Computed values

DFT-PBEsol gives Pd2CuZn in C2/m, No. 12 a DOS within ~0.2 eV of EF of 0.431 states/eV per atom, a mean Fermi speed of 6.752 10⁵ m/s, a Voigt–Reuss–Hill shear modulus of 55.15 GPa, a modulus of elasticity (Hill average) of 149.5 GPa, a VRH Poisson's ratio of 0.355 and a polycrystalline longitudinal sound velocity of 4.843 km s⁻¹.